Simulation summary

With r²SCAN on HSE06 geometries, we obtain for a Ga_{Al}-Y_{Al} pair in corundum (Al2O3) (charge -1, spin 1/2, about C1 symmetry, nucleus: O with 3 Al at 1.82 to 2.01 Å, 2.27 Å from the atom with the most spin) (remark: this charge is never the stable one) a nuclear quadrupole coupling constant of ¹⁷O of 2.02 MHz and an atomic spin population (Voronoi partitioning) of 0.062 electrons. Calculations on a Ca_{Hf}-Vac_{O} pair in monoclinic HfO2 (P21/c) (charge -1, spin 1/2, on the O site with 3 Hf at a mean 2.08 Å, about C1 symmetry, nucleus: O with 3 Hf at 2.06 to 2.11 Å, 2.11 Å from the atom with the most spin) with HSE06 (remark: the sign means little, as η is near 1) yield a nuclear quadrupole coupling constant of ¹⁷O of -1.27 MHz and an asymmetry parameter of the electric-field-gradient (EFG) tensor of 1. With r²SCAN on HSE06 geometries, we obtain for an Al_{Mg}-Ti_{Mg} pair in periclase (MgO) (charge +1, spin 1, about C2v symmetry, nucleus: O with 1 Al at 1.96 Å and 5 Mg at 2.10 to 2.25 Å, 4.59 Å from the atom with the most spin, mean of 2 alike) a nuclear quadrupole coupling constant of ¹⁷O of -1.60 MHz and an atomic spin population (Voronoi partitioning) of 0.001 electrons. With r²SCAN on HSE06 geometries, we obtain for the point defect Mo_{Sn} in rutile SnO2 (charge +1, spin 1/2, about D2h symmetry, nucleus: O with 3 Sn at 2.05 to 2.08 Å, 3.8 Å from the atom with the most spin, mean of 4 alike) a nuclear quadrupole coupling constant of ¹⁷O of 6.45 MHz and an atomic spin population (Voronoi partitioning) of 0.007 electrons. Calculations on the point defect Te_{O} in m-ZrO2 (charge +1, spin 1/2, on the O site with 3 Zr at a mean 2.09 Å, about C1 symmetry, nucleus: O with 3 Zr at 2.05 to 2.18 Å, 3.24 Å from the atom with the most spin) with r²SCAN on HSE06 geometries (remark: this charge is never the stable one) yield a nuclear quadrupole coupling constant of ¹⁷O of -0.70 MHz and an atomic spin population (Voronoi partitioning) of 0.027 electrons. Calculations on a Mg_{Si}-K_{i} pair in α-quartz SiO2 (charge 0, spin 1/2, about C1 symmetry, nucleus: O with 1 Si at 1.63 Å and 1 Mg at 1.88 Å, with the most spin) with r²SCAN on HSE06 geometries (remark: HSE06, which gave the structure, may spread the hole too far) yield a nuclear quadrupole coupling constant of ¹⁷O of -8.38 MHz and an atomic spin population (Voronoi partitioning) of 0.551 electrons. Calculations on a F_{O}-F_{O} pair in rutile (TiO2) (charge 0, spin 1, about C2 symmetry, nucleus: O with 3 Ti at 1.86 to 2.03 Å, 2.03 Å from the atom with the most spin, mean of 2 alike) with HSE06 (remark: the sign means little, as η is near 1) yield a nuclear quadrupole coupling constant of ¹⁷O of -1.25 MHz and an asymmetry parameter of the electric-field-gradient (EFG) tensor of 0.99. Calculations on an Al_{Zr}-Y_{Zr} pair in ordered Hf0.5Zr0.5O2 (Pc) (polar orthorhombic phase, Hf and Zr in alternate (001) planes, charge -1, spin 1/2, about C1 symmetry, nucleus: O with 1 Al at 1.91 Å, 1 Hf at 2.30 Å and 1 Y at 2.58 Å, with the most spin) with r²SCAN on HSE06 geometries (remark: this charge is never the stable one) yield a nuclear quadrupole coupling constant of ¹⁷O of -10.8 MHz and an atomic spin population (Voronoi partitioning) of 0.679 electrons.